First-principles data

Within r2SCAN-L, Ru2B3 in No. 194 (at 5 GPa) is found to have a computed band gap of 0.0 eV.